Al2As3Ga (100) (space group Imm2) (6.0-Å-thick slab) was studied in PW91, where its electron affinity equals 4.9 eV.
C15 HfNi2 (space group Fd-3m) was studied in r2SCAN, where its computed band gap equals 0.0 eV.